pristine copper (111) substrate, N atom (in H3N2; bonded to 2 H and N, and to Cu of the surface) of the adsorbed product of the step N2H4 → NHNH2* + H* (N2H4 dissociates at a bond to H), coverage 1.14 per nm²
functional: RPBE ΔSCF on r²SCAN+rVV10 geometries
remark: not checked against measurements; the product may have lower forms
N 1s binding energy shift with respect to N bound to 2 H and another N in gaseous N₂H₄ (adsorbate-free surface's work function added): -1.08 eV

clean InP(110) surface, N atom (in C6H18N3Ti; bonded to 2 C and Ti; one of 2 alike) of the adsorbed product of the step Ti(NMe2)4 → Ti(NMe2)3* + NMe2*, coverage 0.68 per nm²
functional: r²SCAN ΔSCF on r²SCAN+rVV10 geometries
remark: not checked against measurements; the product may have lower forms
N 1s CLS vs. N bonded to 2 C and Ti in gaseous tetrakis(dimethylamido)titanium(IV): 0.61 eV
initial-state part of the N 1s shift (relative to N bonded to 2 C and Ti in gaseous Ti(NMe2)4): 2.03 eV
final-state (screening) part of the N 1s shift (relative to N bonded to 2 C and Ti in gaseous Ti(NMe2)4): -1.42 eV

hydroxylated monoclinic (1̄11) HfO₂ with surface densities of 2.3 × 10¹⁴ cm⁻² terminal OH, 2.3 × 10¹⁴ cm⁻² bridging OH and 2.3 × 10¹⁴ cm⁻² H₂O, N atom (in C8H25N4Sn; bonded to H, 2 C and Sn) of reacted Sn(NMe2)4 (turned into C8H25N4Sn (with H from the slab, on Hf and O)), coverage 0.76 per nm²
functional: PBEsol ΔSCF on r²SCAN+rVV10 geometries
remark: not checked against measurements; other products may be lower
ΔEB(N 1s) vs. gas-phase Sn[N(CH3)2]4 (N bonded to 2 C and Sn): 1.29 eV

Ge(100)-(2×1):H with H–Ge–Ge–H dimers, N atom (in C6H18N3Sn; bonded to 2 C and Sn; one of 3 alike) of the adsorbed product of the step Ge-H* + Sn(NMe2)4 → Ge-Sn(NMe2)3* + HNMe2, coverage 0.78 per nm²
functional: r²SCAN ΔSCF on r²SCAN+rVV10 geometries
remark: not checked against measurements; the product may have lower forms
ΔEB(N 1s) vs. gas-phase Sn[N(CH3)2]4 (N bonded to 2 C and Sn): -1.23 eV
initial-state N 1s CLS (ref.: N bonded to 2 C and Sn in gas-phase Sn(NMe2)4): 0.12 eV
final-state (screening) part of the N 1s shift relative to N bonded to 2 C and Sn in gaseous Sn(NMe2)4: -1.35 eV

fully dehydroxylated α-quartz SiO₂(0001) face with surface siloxane bridges, N atom (in C2H6N; bonded to 2 C, and to Si of the surface) of the adsorbed product of the step SiMe3(NMe2) → SiMe3* + NMe2*, coverage 0.70 per nm²
functional: HSE06 ΔSCF on r²SCAN+rVV10 geometries
remark: not checked against measurements; the product may have lower forms
N 1s binding energy shift vs. N bound to 2 C and Si in gas-phase DMATMS: 0.42 eV